{"formula": "LiSr4Fe3O12", "sg": "Im-3m", "case": "neutral O interstitial, 40-atom cell", "xc": "r2SCAN meta-GGA", "DOS near EF (about ±0.4 eV) [states/eV per atom]": 0.194, "spin polarization near the Fermi level [%]": -0.44, "maximum local spin moment [μ_B]": 2.883}